1. triclinic Cs$_{3}$Zn$_{4}$Sb$_{5}$O$_{18}$ [P$\bar{1}$, #2]: r2SCAN+rVV10 volume 15.6 Å³ per atom